Simulation summary

formula, symmetry, system, theory, result
HI3, P2_1/m, at a pressure of 3 GPa, HSE06+D3, calculated smallest direct gap 1.169 eV
Co2Pt3Ni2, Cm, -, r²SCAN, energy of formation -0.07 eV/atom
Ca2LaInS4, Imma, "Imma chemical order, 46% hetero-pairs", PET-OMat-S+D3(BJ) (machine-learned potential), energy relative to the P2/m order -0.244 meV/atom
Cd2Al3GaS8, C2, -, HSE, mean electron mass 0.26 m_e